Simulation summary

TASK predicts that interstitial oxygen near the SiO2/Si(110) heterointerface (host a-SiO2, depth from interface 1: 4.8 Å, bonded neighbors: 2 Si at q = 0, 2 Si at q = -2) (remark: one site in one model; the defect moves or rebonds away from this site; not converged with the cell's size; its depth differs with its charge; the same calculation in HSE06 missed its lab check) has an effective electron correlation energy, U_eff, of the defect in charge state -1 of -1.69 eV. hybrid DFT (HSE06) predicts that near-interfacial nitrogen vacancy in the Si3N4/GaN(1-100) system (within a-Si3N4, 2.5 Å beyond interface 2, first shell of 3 Si) (remark: one site in one model; this method missed its lab check) has an effective electron correlation energy, U_eff, of the defect in charge state +1 of 2.34 eV and an effective electron correlation energy, U_eff, of the defect in charge state 0 of 0.67 eV. DFT (r2SCAN) gives Sn-on-Zn substitutional defect near the amorphous Al2O3/amorphous InGaZn4O7 heterointerface (within a-Al2O3, 0.3 Å beyond interface 2, first shell of 3 O) (remark: one site in one model; the same calculation in HSE06 missed its lab check) an effective electron correlation energy, U_eff, of the defect in charge state +1 of -0.25 eV. HISS gives interstitial-type O defect near the boundary of non-crystalline HfO2 on non-crystalline InGa3Zn2O8 (in a-HfO2 0.1 Å from interface 2, nearest neighbours 1 Hf + 2 O when q = +2, 2 Hf + 1 In when q = -2) (remark: one site in one model; the same calculation in HSE06 missed its lab check) an effective electron correlation energy, U_eff, of the defect in charge state +1 of -0.01 eV and an effective electron correlation energy, U_eff, of the defect in charge state 0 of 1.74 eV. DFT (r2SCAN) gives an O vacancy defect near the interface of an amorphous SiO2 film with a β-Ga2O3(-201) substrate (β-Ga2O3 side of interface 2, 0.9 Å deep, site bound to 3 Ga atoms) (remark: one site in one model; not converged with the cell's size; the same calculation in HSE06 missed its lab check) an effective electron correlation energy, U_eff, of the defect in charge state +1 of -0.82 eV. hybrid DFT (HSE06) predicts that Ge_2O≡Ge dangling bond near the Ge(001)/SiO2 interface (0.6 Å deep in Ge, measured from interface 1) (remark: one site in one model; this method failed its lab check on Si and SiC) has an effective electron correlation energy, U_eff, of the defect in charge state 0 of -0.11 eV. TASK gives interstitial O near the interfaces of HfO2 over SiO2 on Si(001) (0.9 Å into the amorphous HfO2 from interface 2, the first interface of SiO2 with HfO2, bonded to 1 Hf + 1 O + 1 Si at charge 0, bonded to 1 Hf + 2 Si at charge -2) (remark: one site in one model; includes a wider rearrangement of the stack; the defect moves or rebonds away from this site; not converged with the cell's size; its depth differs with its charge; the same calculation in HSE06 missed its lab check) an effective electron correlation energy, U_eff, of the defect in charge state -1 of -2.19 eV. DFT (r2SCAN) gives N-on-O substitutional defect near the amorphous HfO2/amorphous InGaZn4O7 heterointerface (z = 4.0 Å into a-InGaZn4O7 (z = 0 at interface 2), bonding neighbors: 1 Ga, 2 Zn) (remark: one site in one model; not converged with the cell's size; the same calculation in HSE06 missed its lab check) an effective electron correlation energy, U_eff, of the defect in charge state +2 of 0.98 eV, an effective electron correlation energy, U_eff, of the defect in charge state +1 of -0.48 eV and an effective electron correlation energy, U_eff, of the defect in charge state 0 of 0.52 eV. HSE06 (relaxed in HSE06) predicts that interstitial oxygen in amorphous indium gallium zinc oxide (In:Ga:Zn = 2:1:1) (site hosting a peroxo group at defect charge 0, one O having Ga and In neighbors at 2.01 and 2.18 Å respectively, its partner three In at 2.20, 2.21 and 2.60 Å) (remark: a learned potential made the glass; not checked against measurements, and a related check on crystals missed; one site in one model; includes a lasting rearrangement of the glass) has an effective electron–electron correlation energy U of -0.89 eV. DFT (r2SCAN) predicts that an O vacancy near the interface of SiO2 deposited on the polar faces of Al0.25Ga0.75N (1.4 Å into the a-SiO2 layer from interface 1 with the (0001) metal face of Al0.25Ga0.75N, bonded to 1 Ga and 2 Si) (remark: one site in one model; includes a wider rearrangement of the stack; not converged with the cell's size; the same calculation in HSE06 missed its lab check) has an effective electron correlation energy, U_eff, of the defect in charge state -1 of -0.70 eV. hybrid DFT (HSE06) predicts that V_O near an interface of Hf0.5Zr0.5O2/SiO2/Si(001) (0.2 Å into the Si from interface 4, the lower (001) face of Si against SiO2, at a site bonded to 2 Si) (remark: one site in one model; this method missed its lab check) has an effective electron correlation energy, U_eff, of the defect in charge state -1 of -1.33 eV. DFT (r2SCAN) gives a Ge vacancy near the SiO2/relaxed Si0.25Ge0.75(001) interface (2.1 Å into Si0.25Ge0.75 from interface no. 2, site having 2 Ge and 2 Si atoms as bonding partners) (remark: one site in one model; not converged with the cell's size; the same calculation in HSE06 missed its lab check) an effective electron correlation energy, U_eff, of the defect in charge state +1 of 0.20 eV. DFT (r2SCAN) gives near-interfacial nitrogen vacancy in the HfO2/GaN(0001) system (d = 0.9 Å from interface 2 into GaN, (000-1) N-face of GaN abutting HfO2, NN: 3 Ga + 1 Hf) (remark: one site in one model; the defect moves or rebonds away from this site; includes a wider rearrangement of the stack; the same calculation in HSE06 missed its lab check) an effective electron correlation energy, U_eff, of the defect in charge state +2 of -0.04 eV and an effective electron correlation energy, U_eff, of the defect in charge state +1 of -0.22 eV. DFT (r2SCAN) predicts that interstitial-type O defect near the boundary of non-crystalline HfO2 on non-crystalline In2O3 (1.7 Å into the amorphous HfO2 from interface 2, bonded to 2 In + 1 O at charge +2, bonded to 2 Hf + 1 In at charge -2) (remark: one site in one model; the defect moves or rebonds away from this site; not converged with the cell's size; its depth differs with its charge; the same calculation in HSE06 missed its lab check) has an effective electron correlation energy, U_eff, of the defect in charge state 0 of 1.04 eV. TASK gives interstitial oxygen close to the interface of amorphous Al2O3 with the (001) face of In2O3 in the bixbyite structure (0.4 Å deep in the a-Al2O3 layer measured from interface 2, with bonds to 2 Al and 1 In when charged +2, and to 4 Al when charged -2) (remark: one site in one model; the defect moves or rebonds away from this site; its depth differs with its charge; a lower state of another sort isn't counted; the same calculation in HSE06 missed its lab check) an effective electron correlation energy, U_eff, of the defect in charge state +1 of 0.82 eV. DFT (r2SCAN) predicts that a C vacancy near the interface of SiO2 on 4H-SiC(1-100) (2.0 Å into the 4H-SiC from interface 1, at a site bonded to 4 Si) (remark: one site in one model; the same calculation in HSE06 missed its lab check) has an effective electron correlation energy, U_eff, of the defect in charge state -1 of 0.08 eV and an effective electron correlation energy, U_eff, of the defect in charge state -2 of 1.67 eV. hybrid DFT (HSE06) predicts that interstitial hydrogen near the GeO2/Ge(001) heterointerface (host a-GeO2, depth from interface 2: 0.3 Å, bonded neighbors: 1 O at q = +1, 1 O at q = -1) (remark: one site in one model; includes a wider rearrangement of the stack; the H stays a proton, with its electrons on the stack's own atoms; this method missed its lab check) has an effective electron correlation energy, U_eff, of the defect in charge state 0 of -0.41 eV. hybrid DFT (HSE06) gives interstitial O atom in the vicinity of the SiO2/Si3N4 interface (host a-Si3N4, depth from interface 2: 1.4 Å, bonded neighbors: 2 Si at q = +2, 2 Si at q = -2) (remark: one site in one model; includes a wider rearrangement of the stack; its depth differs with its charge; this method missed its lab check) an effective electron correlation energy, U_eff, of the defect in charge state 0 of 1.53 eV. DFT (r2SCAN) gives N-on-O substitutional defect near the amorphous Al2O3/amorphous InGa3Zn2O8 heterointerface (within a-Al2O3, 0.7 Å beyond interface 1, first shell of 3 Al) (remark: one site in one model; includes a wider rearrangement of the stack; not converged with the cell's size; the same calculation in HSE06 missed its lab check) an effective electron correlation energy, U_eff, of the defect in charge state 0 of 0.38 eV. HISS gives a near-interface V_Ga at the Al2O3/In0.5Ga0.5As(001) interface, As-terminated (IF 1, upper As-terminated (001) In0.5Ga0.5As face against Al2O3, depth 8.3 Å in In0.5Ga0.5As, NN: 4 As) (remark: one site in one model; the defect moves or rebonds away from this site; not converged with the cell's size; a broken-symmetry spin state; the same calculation in HSE06 missed its lab check) an effective electron correlation energy, U_eff, of the defect in charge state 0 of -0.33 eV and an effective electron correlation energy, U_eff, of the defect in charge state -1 of -0.43 eV. HSE06+D3(BJ) gives a Se vacancy near the interface of amorphous Al2O3 on monolayer WSe2 (1.6 Å deep in single-layer WSe2 (interface 1), W-coordinated site, CN = 3) (remark: one site in one model; includes a wider rearrangement of the stack; this method missed its lab check) an effective electron correlation energy, U_eff, of the defect in charge state -1 of 0.63 eV. hybrid DFT (HSE06) gives interstitial H near the interface of pseudomorphic Si on Si0.75Ge0.25(001) (6.8 Å into Si, measured from interface 1, 2 Si bonds (q = +1), 1 Si bonds (q = -1)) (remark: one site in one model; its depth differs with its charge; this method missed its lab check) an effective electron correlation energy, U_eff, of the defect in charge state 0 of -0.24 eV. TASK gives a silicon vacancy close to the Si(111)/Si3N4 interface (site with 4 bonded Si neighbours, 4.6 Å into Si from interface 1) (remark: one site in one model; a nearby site is lower; a lower state of another sort isn't counted; not converged with the cell's size; the same calculation in HSE06 missed its lab check) an effective electron correlation energy, U_eff, of the defect in charge state -1 of 0.48 eV. HISS predicts that near-interfacial V_O in an amorphous HfO2/Al2O3 bilayer, both layers amorphous (within a-HfO2, 4.1 Å beyond interface 1, first shell of 3 Hf) (remark: one site in one model; the same calculation in HSE06 missed its lab check) has an effective electron correlation energy, U_eff, of the defect in charge state 0 of 1.52 eV and an effective electron correlation energy, U_eff, of the defect in charge state -1 of 0.17 eV.